DFT results

formula & functional & valence-band edge of BN above that of KMnF₃ [eV] & conduction-band edge of BN above that of KMnF₃ [eV] \\
\hline
F-43m BN(100) on Pm-3m KMnF3(100) & r2SCAN+rVV10 with HSE06 band edges & 0.804 & 1.52 \\